With r2SCAN+rVV10, we obtain for the reaction CH3* + H* → CH4(g) (recombinative desorption) at two bonded surface atoms (Ga-CH3 and N-H) on otherwise clean GaN(11-20) (1.14 nm² cell) (remark: this method missed its lab check on barriers) an activation energy of 2.07 eV and an activation energy of the reverse reaction starting from the adsorbed products of 1.40 eV. Calculations on the reaction O-H* + Ru(PhEt)(Et-chd) → O-Ru(PhEt)(Et-chd·H)* (Ru(PhEt)(Et-chd) = (1-ethyl-1,4-cyclohexadiene)(ethylbenzene)ruthenium) at a full inhibitor layer of acetic acid (bound by AcOH + OH* → C2H3O2* + H2O; 0.7 per nm²) on methylated amorphous SiO2 (a model of SiOCH), with 2.8 Si-CH3 and 1.4 OH per nm² (1.45 nm² cell) with r2SCAN+rVV10 (remark: not checked against measurements; crowded by its periodic images; one patch of a glass that a learned potential made; the slab may have a lower form) yield an activation barrier from the adsorbed state of 1.89 eV. With rev-vdW-DF2//r2SCAN+rVV10, we obtain for the etch step (*Si)3SiBr + Br(g) → (*Si)2SiBr2 + *Si• (Br• breaking the Si-Si back bond) on Si(111) with a full layer of Br, one on each top Si atom (1.15 nm² cell) (remark: r2SCAN+rVV10 missed its lab check on barriers; a higher saddle may lie on the way; a lower path may exist; its electronic state is in doubt; semilocal DFT tends to lower or remove radicals' barriers; the saddle covers only part of the step) an activation energy from the adsorbed state of 2.17 eV. Calculations on the reaction FC6H4NH2 → C6H5FN* + H* (by N-H scission) on clean Mo(110) surface (1.12 nm² cell) with rev-vdW-DF2//r2SCAN+rVV10 (remark: r2SCAN+rVV10 missed its lab check on barriers) yield an activation barrier from the adsorbed state of 0.89 eV and a transition-state energy relative to the separated reactants of -2.09 eV. With optB88-vdW//r2SCAN+rVV10, we obtain for the reaction Hf(NMe2)4 → Hf(NMe2)3* + NMe2* (Hf(NMe2)4 = tetrakis(dimethylamido)hafnium) on clean NiAl (110) facet (0.92 nm² cell) (remark: r2SCAN+rVV10 missed its lab check on barriers; crowded by its periodic images; the saddle may be that of another motion) an activation barrier from the adsorbed state of 0.77 eV and a transition-state energy relative to the separated reactants of -1.60 eV. Calculations on the etch step (*Ge)2(*GeCl)GeCl + MeOH(g) → (*Ge)2(*GeCl)Ge(OCH3) + HCl(g) (MeOH replacing Cl) on Ge(100)-(2×1), with one Cl on each dimer atom (1.28 nm² cell) with rev-vdW-DF2//r2SCAN+rVV10 (remark: r2SCAN+rVV10 missed its lab check on barriers; the saddle may be that of another motion) yield an activation energy from the adsorbed state of 0.69 eV, a transition-state energy relative to the separated reactants of 0.32 eV, a reverse barrier height measured from the adsorbed product state of 0.13 eV and an overall energy barrier (largest increase from any state to a subsequent one, including desorption) of 0.79 eV. With r2SCAN+rVV10, we obtain for the reaction NMe3 → C3H8N* + H* (by C-H scission; NMe3 = trimethylamine) on clean Ru(0001) surface (1.01 nm² cell) (remark: this method missed its lab check on barriers) an activation barrier from the adsorbed state of 0.67 eV and a transition-state energy relative to the separated reactants of -0.87 eV. Calculations on the reaction Cl* + H* → HCl(g) (recombinative desorption) at the two atoms of one dimer (Si-Cl and Si-H) on otherwise clean silicon (001)-2×1 surface with one carbon atom just beneath the site (2.36 nm² cell) with r2SCAN+rVV10 (remark: this method missed its lab check on barriers; no saddle was found) yield an activation energy of 3.12 eV. With rev-vdW-DF2//r2SCAN+rVV10, we obtain for the reaction OH* + EtSH → SEt* + H2O (surface group's replacement) on hydroxylated (0001) surface of wurtzite-type ZnO, bearing 5.6 bridging OH groups per square nanometre (1.08 nm² cell) (remark: not checked against measurements; a higher saddle may lie on the way; the polar slab has an unscreened field; the product isn't quite the equation's; the saddle covers only a later part of the step) an activation barrier from the start of the path of 0.05 eV, a transition-state energy relative to the separated reactants of -1.61 eV, an activation energy of the reverse reaction starting from the adsorbed products of 0.01 eV and an overall energy barrier including desorption (largest rise from any state to a later one) of 1.03 eV. Calculations on the etch step (*Ge)(*GeH)(*Si)SiH + HF(g) + HF(g) → (*Ge)(*GeH)(*Si)SiF + HF(g) + H2(g) (HF replacing H, with a second HF as the proton's relay) on Si0.5Ge0.5(100)-(2×1), with one H on each dimer atom (at a site where one Si atom starts bonded to H at 1.49, Si at 2.36, Ge at 2.40, Ge at 2.45 Å, 1.22 nm² cell) with r2SCAN+rVV10 (remark: this method missed its lab check on barriers; one random arrangement of the alloy) yield an activation energy from the adsorbed state of 1.14 eV, a transition-state energy relative to the separated reactants of 0.55 eV and an E_a,rev (from the adsorbed products) of 2.01 eV. Calculations on the reaction [C5H7O2]* + Mo(PhEt)2 → [C5H7O2]Mo(PhEt)* + PhEt (Mo(PhEt)2 = bis(ethylbenzene)molybdenum) at a full inhibitor layer of acetylacetone (enol) (bound by Hacac + NH2* → C5H7O2* + NH3; 3.4 per nm²), less one molecule per cell, on amorphous Si3N4 with 4.3 NH2 and 4.3 NH per nm² (1.16 nm² cell) with r2SCAN+rVV10 (remark: not checked against measurements; crowded by its periodic images; from a constrained structure, not a true saddle; its edge-sharing tetrahedra may be unusually reactive; one patch of a glass that a learned potential made; the slab has a lower form; the top may be a constrained point on the way into the layer) yield an activation barrier from the adsorbed state of 1.35 eV. With rev-vdW-DF2//r2SCAN+rVV10, we obtain for the reaction H* + H* → H2(g) (recombinative desorption) at the two atoms of one dimer (Ge-H and Sn-H) on Ge(001)-(2×1):H (2.56 nm² cell) (remark: r2SCAN+rVV10 missed its lab check on barriers; a higher saddle may lie on the way; the surface rearranged as it relaxed) an activation energy of 1.54 eV and an activation energy of the reverse reaction starting from the adsorbed products of 0.99 eV. With HSE06-D3(BJ)//r2SCAN+rVV10, we obtain for the reaction pyridine → C5H5N(H)* (in which the surface's O-H bond parts, with what it took from the surface in brackets) on amorphous Ta2O5 film surface with an areal OH density of 4.7/nm² (1.27 nm² cell) (remark: r2SCAN+rVV10 missed its lab check on barriers; from a constrained structure, not a true saddle; one patch of a glass that a learned potential made; the slab has a lower form) an activation barrier from the adsorbed state of 0.27 eV and a transition-state energy relative to the separated reactants of -1.28 eV. With RPBE//r2SCAN+rVV10, we obtain for the reaction C2H5* → H* + C2H4(g) (β-hydride elimination; the group's β H atom goes to a surface P atom that is bonded to its site) at the two atoms of one dimer (In-C2H5 and bare P) on otherwise clean mixed-dimer InP(001)-(2×4) surface (2.77 nm² cell) (remark: not checked against measurements) an activation energy of 1.24 eV and an activation energy of the reverse reaction starting from the adsorbed products of 0.46 eV. Calculations on the reaction C6H11O* + H* → C6H12O at a full inhibitor layer of 3-hexyne (bound by hexyne + H* → C6H11*; 2.5 per nm²) on amorphous HfO2 film surface with an areal OH density of 6.7/nm² (1.19 nm² cell) with r2SCAN+rVV10 (remark: this method missed its lab check on layers' densities and losses; one patch of a glass that a learned potential made) yield an activation barrier of 0.61 eV, a reaction energy ΔE, products in the adsorbed state of 0.42 eV, a ΔE_r (gaseous product desorbed) of 1.71 eV and a ΔE_des (gaseous product) of 1.30 eV. Calculations on the reaction Cl* + H* → HCl(g) (recombinative desorption) at the two atoms of one dimer (Ge-Cl and Ge-H) on otherwise clean Si0.75Ge0.25(001)-2×1, strained to the lattice of Si (−1.0%) (2.36 nm² cell) with r2SCAN+rVV10 (remark: this method missed its lab check on barriers; one random arrangement of the alloy) yield an activation energy of 1.65 eV, an activation energy of the reverse reaction starting from the adsorbed products of 0.05 eV and an overall energy barrier including desorption (largest rise from any state to a later one) of 1.94 eV. With RPBE//r2SCAN+rVV10, we obtain for the etch step *Ir + *O → IrO(g) (the Ir is an adatom, and takes O from the terrace) on O-covered Ir(111) (1.0 O atoms per nm² on the terrace) (1.02 nm² cell) (remark: not checked against measurements; a higher saddle may lie on the way; its electronic state is in doubt) an activation energy of 0.56 eV and an E_a,rev (from the adsorbed products) of 0.71 eV. Calculations on the reaction BCl3 → BCl2* + Cl* on amorphous Al2O3 film surface with an areal OH density of 7.2/nm² (1.11 nm² cell) with ωB97M-V//r2SCAN+rVV10 (remark: r2SCAN+rVV10 missed its lab check on barriers; includes a surface proton's move; one patch of a glass that a learned potential made; other bonds change too; the slab has a lower form) yield an activation barrier from the adsorbed state of 0.50 eV. With r2SCAN+rVV10, we obtain for the reaction [C2H3O2]* + Mo(C6H6)2 → [C2H3O2]Mo(C6H6)* + C6H6 at a full inhibitor layer of acetic acid (bound by AcOH → C2H3O2* + ½ H2; 7.4 per nm²) on clean W(110) surface (1.48 nm² cell) (remark: not checked against measurements; a lower path may exist; from a constrained structure, not a true saddle) an activation barrier from the adsorbed state of 2.60 eV. Calculations on the reaction B-N + H2O → B-OH + H-N of one molecule with one B-N bond in H-containing amorphous SiBCN (8 at.% H, simulated as Si28B24N54C8H10) (at one 1.45 Å bond picked for a low transition state, with the attacked B bonded to 3 N, and the leaving N to 1 H and 2 B at angles of 104° and 118° to the bond) with r2SCAN on r2SCAN+rVV10 geometries (remark: barely checked against measurements; the glass is a bond-switching model; other bonds change too; this glass's gap and easiest reactions may be those of defects; probably about 0.2 eV too low, to judge by coupled cluster on molecules; includes the molecule's move from another atom, where it may react more easily; the attacked bond doesn't fully break) yield a transition-state energy above the molecule's lowest state beside the bond of 0.81 eV. With r2SCAN+rVV10, we obtain for the reaction Si-H + H2S → Si-SH + H2 of one molecule with one Si-H bond in Si44N62H26 model of a-SiN:H with 20% hydrogen content (at the bond with the lowest transition state found) (remark: barely checked against measurements; the glass is a bond-switching model; probably about 0.2 eV too low, to judge by coupled cluster on molecules) a transition-state energy above the molecule's lowest state beside the bond of 1.85 eV. Calculations on the reaction Ru(tmm)(CO)3 → C7H5O3Ru* + H* (by C-H scission; Ru(tmm)(CO)3 = tricarbonyl(trimethylenemethane)ruthenium) on W native oxide, modeled as a-WO3 with 4.1 OH/nm² (1.46 nm² cell) with optB88-vdW//r2SCAN+rVV10 (remark: r2SCAN+rVV10 missed its lab check on barriers; one patch of a glass that a learned potential made) yield an activation barrier from the adsorbed state of 2.02 eV and a transition-state energy relative to the separated reactants of 1.18 eV. Calculations on the reaction H2(g) + Cl* → H* + HCl(g) (exchange with a surface group; the two bonds swap partners) at a surface Si atom on Cl-covered Si(001)-2×1, with one P atom just under the site (2.36 nm² cell) with RPBE//r2SCAN+rVV10 (remark: not checked against measurements) yield an activation energy from the adsorbed state of 2.33 eV, a transition-state energy relative to the separated reactants of 2.34 eV and an activation energy of the reverse reaction starting from the adsorbed products of 1.83 eV. Calculations on the etch step F2(g) → F (on 1 O) + F (on 1 Ti) (F2 breaking its F-F bond) on uncovered (110) surface of TiO2 in the rutile structure (1.15 nm² cell) with HSE06-D3(BJ)//r2SCAN+rVV10 (remark: not checked against measurements; a barrierless path may exist; sensitive to the slab's thickness) yield an activation energy from the adsorbed state of 0.15 eV, a transition-state energy relative to the separated reactants of 0.01 eV, a reverse activation barrier, E_a,rev of 2.56 eV and a maximum energy climb along the reaction path, from any state to a later one of 0.15 eV.